formula & symmetry & method & calculated band gap [eV] \\
\hline
trigonal Sn$_{2}$CaBa$_{3}$O$_{6}$ & P-3m1 & hybrid DFT (HSE06) & 2.56 \\